DFT results

- La$_{3}$SrBa$_{2}$N$_{3}$O$_{3}$ [Cm]: SOGGA11 (remark: doubtful: it includes the strain energy of another functional's geometry) energy of mixing ΔE$_{mix}$ (reference states: BaLaNO and SrLaNO, both in space group R3m) 1.113 meV per atom